DFT results

(11-20) AlAsGaP surface [P3m1, #156], 3.9 Å slab by DFT-r2SCAN → conduction band minimum below the vacuum level 3.7 eV
(110) LiPdScSn surface [F-43m, #216], 9.1 Å slab by HISS+SOC → conduction band minimum below the vacuum level 2.7 eV
(001) LaO4V surface [I41/a, #88], 14.8 Å slab by DFT-PBEsol → conduction band minimum below the vacuum level 3.9 eV
(11-20) Be2Se5Zn3 surface [R3m, #160], 5.8 Å slab by DFT-r2SCAN → conduction band minimum below the vacuum level 3.7 eV
(100) Ag2GeMgO4 surface [I-4, #82], 12.5 Å slab by HSE12s → conduction band minimum below the vacuum level 5.2 eV
(11-20) wurtzite AlAs surface [P63mc, #186], 18.0 Å slab by DFT (LDA) → conduction band minimum below the vacuum level 4.1 eV; vs measured: AlAs (F-43m): electron affinity = 3.5 eV (300 K)
(100) CGeSi2 surface [Fmm2, #42], 3.5 Å slab by DFT-PBEsol → conduction band minimum below the vacuum level 4.5 eV
(0001) α-Ga2O3 surface, 9.0 Å slab by HSE06@PBE → conduction band minimum below the vacuum level 3.4 eV; vs measured: Ga2O3 (C2/m): electron affinity = 4 eV
Ge2S2Se8Sn3 [Cm, #8], 2D form, 1 ML by r2SCAN+D3(BJ) (remark: doubtful) → conduction band minimum below the vacuum level 5.6 eV
(010) ordered In0.5Al0.5S surface [Ima2, #46], 4.5 Å slab by DFT-PBEsol → conduction band minimum below the vacuum level 3.7 eV
(100) Br5Cs2MoO surface [I4mm, #107], 3.7 Å slab by HISS → conduction band minimum below the vacuum level 3.7 eV
(001) I5Na4Tl surface [Immm, #71], 11.5 Å slab by HSEsol → conduction band minimum below the vacuum level 2.0 eV
(11-20) ordered Mg0.4Cd0.6S surface [R-3m, #166], 3.8 Å slab by DFT-HSE06 → conduction band minimum below the vacuum level 3.8 eV
AsRhTi, (110) slab, thickness: approx. 8 Å, indexing: ordered cell by DFT (LDA) → conduction band minimum below the vacuum level 4.4 eV
Mg2BN2Br, (010) film, about 10 Å thick by optB86b-vdW → conduction band minimum below the vacuum level 3.1 eV
Pb4S3Se [Pmmn], (010) surface, 9.0 Å film by DFT-HSE06 → conduction band minimum below the vacuum level 3.3 eV
(11-20) Ba2BiI surface [R-3m, #166], 12.6 Å slab by DFT-PBEsol → conduction band minimum below the vacuum level 2.7 eV
CoAlCl6, sheet by DFT-r2SCAN → conduction band minimum below the vacuum level 5.5 eV
CdHg4S2Se3 [Imm2], (100) surface, 6.4 Å film by DFT-HSE06 → conduction band minimum below the vacuum level 4.3 eV
(100) BaLaNO surface [Pca21, #29], 7.4 Å slab by DFT-PBEsol → conduction band minimum below the vacuum level 1.3 eV
BiIn3Se6 [P21/m], (010) surface, 6.2 Å film by HSE12 → conduction band minimum below the vacuum level 4.4 eV
(11-20) As4CdIn4Se surface [R3m, #160], 8.6 Å slab by r2SCAN+rVV10 → conduction band minimum below the vacuum level 4.1 eV
Mo4TeSe2S5, sheet by DFT-HSE06 (remark: doubtful) → conduction band minimum below the vacuum level 3.7 eV
(11-20) Al3As3InP surface [P3m1, #156], 10.1 Å slab by DFT-HSE06 → conduction band minimum below the vacuum level 3.7 eV